DFT results

melt-quenched amorphous Hf17.6La7.6Zr6.1Al4.7O60.1N3.8 by r2SCAN+rVV10 (remark: a learned potential made the glass) -> density (d) 7.305 g cm⁻³, modulus of elasticity in tension 120.005 GPa, cation coordination number (mean) 6.126, average bond length 2.180 Å, formation energy E_f -3.540 eV per atom